Within LDA, the polar Pca2₁ phase of HfO2 with 6.25 cat.% Sc and compensating vacancies on 1.56% of O sites ((001) film at +3% biaxial strain, one quasi-random Hf30Sc2O63 cell, single domain, axis 1 the long one and 3 along the polarization as counted from fluorite) (remark: not checked against measurements) is found to have an effective piezoelectric coefficient d33,f of a clamped film along the film normal of -6.44 pm/V.

Within LDA, wurtzite GaN containing 8.33 at.% lanthanum relative to total cations ((0001) film at -1% biaxial strain, one quasi-random Ga44La4N48 cell, single domain) (remark: the same calculation in r2SCAN+rVV10 missed its lab check) is found to have an effective piezoelectric coefficient d33,f of a clamped film along the film normal of 2.45 pm/V.